Simulation summary

cubic Li2S(110)/cubic InP(110) junction
functional: r2SCAN+rVV10 with HSE06 band edges
valence band offset of the film with respect to the substrate: -1.70 eV
conduction band offset of the film with respect to the substrate: 1.24 eV